[r²SCAN] Co2B in I4/mcm: critical shear strain γc at peak stress = 35 %, peak shear stress of the perfect crystal on (001) along the a axis = 28.5 GPa